{"compound": "Zr6FeSb2", "space_group": "No. 189", "system": "Ti_Zr (13-fold site), 8.33% Ti", "method": "DFT (r2SCAN)", "cell parameter a [Å]": 7.783, "c lattice constant [Å]": 3.596, "⟨d⟩ from the doped site to its 13 NNs [Å]": 3.194, "relative variation of the volume per atom [%]": -1.281}
{"compound": "FeNi2GeO6", "space_group": "No. 146", "method": "hybrid DFT (HSE06)", "density of states N(E) averaged over approximately EF ± 0.4 eV [states/eV per atom]": 0.186, "spin polarisation in the vicinity of the Fermi level [%]": 100, "largest atomic spin magnetic moment [μ_B]": 4.132}
{"compound": "Cu2HgGeSe2Te2 (110) surface", "space_group": "No. 42", "system": "14.9 Å film", "method": "HSE12", "remark": "doubtful: it includes the strain energy of another functional's geometry", "E_surf [J/m^2]": 0.5}
{"compound": "Cs2SnCl6 (10-10) surface", "space_group": "No. 164", "system": "6.2 Å film", "method": "hybrid DFT (HSE06)", "IP [eV]": 7.2}
{"compound": "RuCo6 (10-11) surface", "space_group": "No. 148", "system": "12.4 Å film", "method": "GAM", "net magnetization [μ_B/atom]": 1.8}
{"compound": "CoAl (001) surface", "space_group": "No. 198", "system": "4.5 Å film", "method": "DFT (LDA)", "E_vac − EF [eV]": 4.3}
{"compound": "SrLa2Sn2 (100) surface", "space_group": "No. 127", "system": "4.5 Å film", "method": "DFT (LDA)", "remark": "doubtful: it includes the strain energy of another functional's geometry", "E_surf [J/m^2]": 1.0}
{"compound": "ordered PtS0.5Se1.5", "system": "neutral V_Pt (next to 2 S and 4 Se) in a sheet, 24-atom cell", "method": "HISS", "IP [eV]": 6.2}
{"compound": "LaPtBi", "space_group": "No. 186", "method": "SG4", "density of states N(E) averaged over approximately EF ± 0.4 eV [states/eV per atom]": 0.339}
{"compound": "Cs2Sb", "space_group": "Pnma", "system": "neutral Sb vacancy (11-fold site), 48-atom cell", "method": "DFT-PBEsol", "remark": "doubtful: the result may have an error that comes from the set-up or the analysis", "largest atomic spin magnetic moment [μ_B]": 0.047}
{"compound": "Sc3VRu4", "space_group": "No. 123", "system": "Mg_Sc (14-fold site), 1 in 12", "method": "DFT-PBEsol", "density of states N(E) averaged over approximately EF ± 0.4 eV [states/eV per atom]": 0.667}
{"compound": "CoAl6Ge2", "space_group": "P31m", "system": "neutral Ge vacancy, 27-atom cell", "method": "vdW-DF2", "density of states N(E) averaged over approximately EF ± 0.4 eV [states/eV per atom]": 0.330}